Computed values

Si in place of one Ir atom in the top plane of the stepped Ir(211) surface by RPBE on rescaled rev-vdW-DF2 geometries (remark: the same calculation in rev-vdW-DF2 missed its lab check on pure metals) -> Si-for-Ir substitution energy vs. solid silicon and iridium -1.77 eV, segregation energy relative to the equivalent site 4.6 Å below the surface (negative if this site is favored) -1.53 eV
ionizing collision of an electron with a free SiFClBrI molecule producing SiClBrI + F⁺ + 2e by B2GP-PLYP-D3(BJ)//ωB97X-D3(BJ) (remark: not checked against measurements) -> thermochemical onset at 0 K 23.66 eV
Si0.5Ge0.5(100)-(2×1), with one H on each dimer atom, after adsorbing 4.9 HCl per nm², removal of one surface atom as GeH2(g), 1.23 nm² cell by rev-vdW-DF2//r2SCAN+rVV10 (remark: not checked against measurements; a rebuilt layer, which a real surface needn't reach; an upper bound; one random arrangement of the alloy) -> energy cost of removal at the easiest site found, with any ligands abstracted from the surface 3.11 eV
SiO2/Si0.75Ge0.25(001) system with the in-plane lattice parameter fixed to that of Si, O atom (bonded to 2 Si at 1.63 to 1.64 Å with an angle of 134°; 4.0 Å from the defect's centre; 2.5 Å into the amorphous SiO2 from the interface) at an O vacancy (charge 0; 5.6 Å into the amorphous SiO2 from the interface) in a stack by PBEsol ΔSCF on HSE06 geometries (remark: atoms' shifts narrowly missed their lab check; one small model of the interface; the alloy is an ordered stand-in) -> defect-induced shift in the O 1s binding energy of the same atom 0.03 eV, O 1s binding-energy shift excluding final-state screening, vs. the same atom with no defect 0.08 eV, final-state component of the O 1s CLS vs. the same atom in the defect-free cell -0.05 eV
polar orthorhombic ZrO2 (space group Pca2_1) with 9.38% of the cations replaced by Al and 9.38% by V, mechanically free, single Zr26Al3V3O64 SQS, monodomain, long axis as 1, polarization as 3, sign of P taken from the fluorite reference by r2SCAN+rVV10 (remark: not checked against measurements; the polar phase is strongly distorted; functionals disagree widely) -> piezoelectric tensor element e33 -1.01 C/m2
OH⁻-induced splitting of GaCl2(H2O)-AsH2 (GaAs model cluster) at its Ga–As bond under aqueous conditions, 3 further explicit waters, etchant at 1 mol/L, an alternative to the lowest path found, hydrolysis by LC-ωPBE-D3(BJ)/SMD//B3LYP-D4 (remark: this method missed its lab check; the metal has fewer neighbors than in many solids, so may react far more easily than its film; the metal may hold too few waters; ωB97M-V's barriers on metals are below measured ones) -> activation free energy at 25 °C (largest rise from the reactants or any earlier minimum) 119.6 kJ/mol
amorphous 1:1:2 indium-gallium-zinc oxide, Ga atom (bonded to 4 O; 3.59 Å from the defect) at an O vacancy holding one H (charge +1; as H on metal; the missing O was bonded to 2 In and 2 Zn; nearest metals Zn at 1.9 Å, In at 2.1 Å, In at 2.5 Å, Zn at 3.0 Å and Ga at 3.4 Å) by LAK on r2SCAN geometries (remark: such values missed their lab check; a learned potential made the glass) -> ⁷¹Ga quadrupole coupling constant (C_Q) -10.5 MHz
monoclinic HfO2 (P21/c), interstitial Ru, net spin 0 μB at charge 0 and 1 μB at charge -1, in a metastable form at charge -1 by HISS (remark: one charge is never the lowest (negative U); such barriers missed their lab check, and real ones can be far lower) -> Eb,n (classical, CC diagram, q = 0 before capture) 0.03 eV, nonradiative electron capture barrier in the Marcus approximation, charge state 0 before capture 0.03 eV
gas-phase dissociative ionization e⁻ + SiMe3(SMe) → SiMe3 + SMe⁺ + 2 e⁻ by ωB97M-V//ωB97X-D3(BJ) (remark: not checked against measurements) -> thermochemical onset at 0 K 13.12 eV
dicobalt hexacarbonyl tert-butylacetylene adsorbed on a free monolayer of MoS2, with one top S in 16 missing, 0.72 intact molecules per nm² by rev-vdW-DF2//r2SCAN+rVV10 (remark: not checked against measurements) -> adsorption energy, defined as E(adsorbate/surface) − E(surface) − E(free adsorbate) -0.84 eV
anatase cell of 16 TiO2 units with 1 Al and 1 Ta occupying Ti positions, zero-stress geometry, most favorable configuration found, SG Pmm2 by r2SCAN+rVV10 (remark: not checked against measurements) -> average Ti bond length 1.944 Å, length of the shortest bond to any titanium atom 1.888 Å, effective coordination number of Ti 5.9, max. Ti displacement from ideal site 0.09 Å, average Al bond length 1.911 Å, length of the shortest bond to any aluminum atom 1.897 Å
clean TiN(100), reaction RuO4 → RuO3* + O* (dissociative adsorption), 1.16 nm² surface cell by RPBE//r2SCAN+rVV10 (remark: not checked against measurements) -> E(product, best site found) − E(separated reactants) -5.41 eV
gas-phase dissociative ionization e⁻ + MeCN → CN + CH3⁺ + 2 e⁻, parent molecule: acetonitrile by PBE0-D3(BJ)//ωB97X-D3(BJ) -> thermochemical onset at 0 K 15.40 eV
amorphous In2O3, O atom (bonded to 3 In; 3.91 Å from the defect) at interstitial H (charge +1; as a hydroxyl; nearest metals In at 2.5 Å, In at 2.5 Å, In at 2.6 Å, In at 2.7 Å and In at 2.8 Å) by r2SCAN (remark: such values missed their lab check; a learned potential made the glass) -> ¹⁷O quadrupolar coupling constant C_Q 5.37 MHz, ηQ 0.46
amorphous 2:1:2 indium-gallium-zinc oxide, Ga atom (bonded to 4 O; to 5 O without the defect; 2.14 Å from the defect) at an O vacancy holding one H (charge +1; as H on metal; the missing O was bonded to 1 In and 2 Ga; nearest metals Ga at 2.1 Å, Ga at 2.4 Å, In at 2.7 Å, Zn at 3.2 Å and Zn at 3.2 Å) by r2SCAN (remark: such values missed their lab check; a learned potential made the glass) -> ⁷¹Ga quadrupole coupling constant (C_Q) 14.5 MHz, ηQ 0.56
ScBr3 + Si2H6 → ScHBr2 + SiH3SiH2Br (gas-phase ligand exchange) by collision-limit rate theory on ωB97M-V//ωB97X-D3(BJ) (remark: not checked against measurements; no saddle was found, and the real rate may be far lower) -> upper-bound log₁₀[k∞(100 °C)/(cm³ molec⁻¹ s⁻¹)] -26.2, upper-bound log₁₀[k∞(200 °C)/(cm³ molec⁻¹ s⁻¹)] -22.2, upper-bound log₁₀[k∞(300 °C)/(cm³ molec⁻¹ s⁻¹)] -19.6, upper-bound log₁₀[k∞(400 °C)/(cm³ molec⁻¹ s⁻¹)] -17.8
Na + Ca system (two neutral atoms in free space), lowest-energy electronic solution found, vs. two non-interacting atoms by scalar-relativistic Hartree-Fock (remark: not checked against measurements) -> two-body interaction energy at 1.5 Å separation 12.18 eV, two-body interaction energy at 1.6 Å separation 9.128 eV, two-body interaction energy at 1.8 Å separation 5.556 eV, two-body interaction energy at 2 Å separation 3.699 eV, two-body interaction energy at 2.2 Å separation 2.597 eV, two-body interaction energy at 2.4 Å separation 1.825 eV
[CrCl2(OH)3(H2O)]2- (solvent: water), geometry: octahedral, multiplicity: 4 by ωB97M-V/SMD//B3LYP-D4 with no outer waters -> Cr IAO atomic charge 1.39 e, mean IAO charge of the coordinated chlorine atoms -0.74 e, average OH ligand charge (IAO) -0.66 e, IAO charge on the water ligand 0.08 e, highest IAO charge on any H atom 0.415 e, net spin population (α − β) on Cr 2.91
gas-phase dissociative ionization e⁻ + ZrCl3(OSiMe3) → ZrCl2(OSiMe3) + Cl⁺ + 2 e⁻ by r2SCAN-D4//ωB97X-D3(BJ) (remark: not checked against measurements) -> thermochemical onset at 0 K 18.08 eV
HfO2/SiO2 on Si(001), Si atom (bonded to 1 O at 1.70 Å and 2 Si at 2.42 to 2.43 Å; 0.0 Å from the defect's centre; 0.1 Å into the Si from the Si/SiO2 interface at the channel's lower face) at a Si dangling bond (backed by two Si and one O) (charge -1; 0.1 Å into the Si from the Si/SiO2 interface at the channel's lower face) in a stack by r2SCAN ΔSCF on HSE06 geometries (remark: atoms' shifts narrowly missed their lab check; one small model of the interface; the frozen core made Si's shifts 12% too large in test molecules) -> defect-induced shift in the Si 2p binding energy of the same atom -1.61 eV
O at the (11-24)[1-100] symmetric tilt grain boundary in hcp Ru, 1.55 solute atoms per nm² by PBEsol (remark: the same calculation in r2SCAN missed its lab check) -> ΔE_seg of the lowest-energy segregation site vs. the most stable bulk Ru site (negative = favourable) -2.09 eV
reaction of an adsorbed hydrogen atom with TiF4* to produce surface-bound TiF3 and HF species on the Si-terminated C49-TiSi2(021) facet (unit cell with a < c < b) by harmonic transition-state theory on RPBE//rev-vdW-DF2 (remark: only an estimate, as no saddle converged) -> base-10 logarithm of the per-site forward rate constant in s⁻¹ at 200 °C and unit coverages -7.4, base-10 logarithm of the per-site forward rate constant in s⁻¹ at 300 °C and unit coverages -3.8, base-10 logarithm of the per-site forward rate constant in s⁻¹ at 400 °C and unit coverages -1.3
amorphous 3:1:1 indium-gallium-zinc oxide, O atom (bonded to 3 In; 3.49 Å from the defect) at interstitial H (charge -1; as H on metal; nearest metals In at 1.9 Å, In at 2.1 Å, In at 2.9 Å, In at 3.2 Å and In at 3.7 Å) by HSE06 on r2SCAN geometries (remark: such values missed their lab check; a learned potential made the glass; usually not the lowest form at this charge; includes a lasting rearrangement of the glass) -> ¹⁷O quadrupolar coupling constant C_Q 5.09 MHz
amorphous InGaZnO4 (cooled at 3 K/ps), Zn atom (neighbours O at 1.85, 1.91 and 2.00 Å; nearest metal Ga at 2.87 Å; 1.99 Å from the defect) at an O vacancy (charge +1; the missing O was bonded to 2 In, 1 Ga and 1 Zn; nearest metals Ga at 1.6 Å, Zn at 2.0 Å, In at 2.1 Å, In at 2.5 Å and Zn at 3.3 Å) by LAK on r2SCAN geometries (remark: a learned potential made the glass; this form is never the stable one in HSE06) -> s-like net spin within the atom's PAW radius 0.008 electrons, p-projected spin density integrated over the atomic PAW sphere 0.034 electrons, d-projected spin population within the atomic PAW sphere 0.020 electrons